First-principles data

We ran r2SCAN+rVV10 on WMoGeSi₃ (space group P4mm, #99) and found that its N(E) within ~0.4 eV of EF is 0.127 states/eV per atom.

When a (100) film of ZrTiSi2 (about 10 Å thick (on the ordered crystal's own axes), with Nb for the outermost Zr) is calculated with DFT-PBE, the N(E) within ~0.2 eV of EF is 0.537 states/eV per atom.

When a (1 0 0) slab of TaAs (tantalum arsenide) (space group I4₁md, #109) (film 3.4 angstroms in thickness) is calculated with DFT-PBE, the ionization potential is 4.89 eV.

We ran rev-vdW-DF2 on a neutral missing tellurium atom in PtTe (platinum telluride) (space group R-3m, #166) (supercell of 28 atoms) and found that its N(E) within ~0.4 eV of EF is 0.502 states/eV per atom.

When a sheet of ZrSSe (space group P63mc) (1 layer) is calculated with DFT-PBE (remark: doubtful: it includes the strain energy of another functional's geometry), the formation energy per atom is -1.29 eV per atom.

We ran vdW-DF on a (11-20) slab of AlZr intermetallic (space group P-6m2, #187) (film 10.8 angstroms in thickness) (remark: doubtful: it includes the strain energy of another functional's geometry) and found that its surface energy σ is 1.24 J/m^2.

When a neutral missing copper atom (next to 8 Al and 6 Cu) in IrCu₅Al₆ intermetallic (space group Pmmm, #47) (supercell of 24 atoms) is calculated with DFT (r2SCAN), the N(E) within ~0.4 eV of EF is 0.237 states/eV per atom.

We ran PBEsol+D3(BJ) on In2GaSbAs2 (space group P3m1) and found that its calculated energy gap between occupied and unoccupied states is 0.000 eV.

When In3Ga4AlN8 (space group Pm) is calculated with GFN1-xTB (tight binding), the arithmetic mean of the Voigt and Reuss shear moduli is 39.47 GPa, the isotropic Young's modulus in the Voigt–Reuss–Hill (VRH) scheme is 103.2 GPa, the Hill-averaged Poisson ratio is 0.307 and the Vickers hardness predicted by an empirical model is 5.961 GPa.

When monoclinic HfO₂(0 0 1) (film 10.5 angstroms in thickness) is calculated with DFT-PBE, the ionization potential is 7.18 eV.

When BiSbNb₂Cl₁₆ (space group C2, #5) is calculated with PBE+D3(BJ), the cell volume per atom is 28.5 A^3/atom.

When monoclinic CoGe(0 1 0) (film 9.3 angstroms in thickness) is calculated with DFT (r2SCAN), the electron work function is 4.89 eV.

We ran DFT-PBEsol on a neutral missing magnesium atom in orthorhombic MgSiN₂ (space group Pna2₁, #33) (32-atom supercell, referenced to the pure elements) and found that its formation enthalpy is 6.37 eV.

We ran DFT-PBE on InGa2Al2AsP4 (space group Cm) and found that its formation energy per atom is -0.44 eV per atom.

When a (1 1 0) slab of FeCoPtNi intermetallic (space group P4mm, #99) (film 7.3 angstroms in thickness) is calculated with DFT (LDA), the spin polarization P close to the Fermi level is -55.57 %.

We ran MACE-MPA-0 (machine-learned potential) on a neutral missing silicon atom (site 3 of 5) in GeSi₅ (space group P2/m, #10) (24-site supercell, μ_Si at the Si-rich limit) (remark: doubtful: the cell, or its vacuum, may be too small for this result) and found that its formation enthalpy is 2.86 eV.

When a neutral missing oxygen atom (site 2 of 2) in GaAlO₃ (gallium aluminum oxide) (space group R32, #155) (supercell of 40 atoms) is calculated with DFT (r2SCAN), the average displacement of first-nearest-neighbor atoms away from the defect site is -0.023 Å and the maximum host-atom displacement is 0.124 Å.

When a (1 1 0) slab of CrZrN₂ (chromium zirconium nitride) (space group P4/mmm, #123) (film 4.4 angstroms in thickness) is calculated with DFT-PBEsol, the N(E) within ~0.2 eV of EF is 0.464 states/eV per atom, the spin polarization P close to the Fermi level is 15.32 % and the maximum local spin moment is 1.943 μ_B.

When the (010) surface of PtNiCu2 (space group Cm) (7.9 Å film) is calculated with BLYP (remark: doubtful: it includes the strain energy of another functional's geometry), the surface energy σ is 1.51 J/m^2.

When a (0 1 0) slab of AuCuSn₂ intermetallic (space group Pnnm, #58) (film 3.6 angstroms in thickness) is calculated with PET-OMat-S (machine-learned potential), the surface energy σ is 0.53 J/m^2.

When Mg (space group Fm-3m, #225) is calculated with LAK, the N(E) within ~0.4 eV of EF is 0.417 states/eV per atom.

When scheelite ZrGeO₄ is calculated with HSE06@PBE, the calculated smallest direct gap is 6.099 eV.

When a (111) film of Ag (about 12 Å thick, with Al for the outermost Ag) is calculated with DFT-PBEsol, the mean NN distance is 2.812 Å, the distance between the outermost atomic planes is 9.270 Å and the nearest-neighbour distance from a substitution site to the rest of the slab is 2.799 Å.

We ran DFT-PBEsol on La2YAlO6 (space group R-3) and found that its ε∞ (isotropic average) is 4.743 and its mean long-wavelength refractive index is 2.178.